{"compound": "Zr₂Sn₂S₄Te₃Se", "system": "two-dimensional (2D) nanosheet", "method": "PET-OMAD-S (machine-learned potential)", "energy of mixing from ZrSnS2Se2 and ZrSnS2Te2 as such sheets [meV/atom]": -0.143}